Computed values

Within RPBE//r2SCAN+rVV10, the reaction O-W(NtBu)2(NMe2)* + H2O2 → O-W(NtBu)2(OOH)* + HNMe2 (co-reactant's ligand exchange; following O-H* + W(NtBu)2(NMe2)2 → O-W(NtBu)2(NMe2)* + HNMe2; the grafted W is bonded to one O of the surface) on OH-terminated α-cristobalite SiO2(101) with 4.9 OH nm⁻² as single silanols (1.63 nm² supercell) (remark: not checked against measurements) is found to have a pre-reaction adsorption energy (negative = energetically favorable) of -0.20 eV, an overall reaction energy ΔE (isolated reactants → isolated products) of -0.16 eV, an overall reaction energy at the most favourable site found (isolated reactants → isolated products) of -0.29 eV, a net energy change for adsorption plus surface reaction, starting from separated reactants and excluding product desorption of -0.16 eV and a ΔE_des (gaseous product) of 0.01 eV.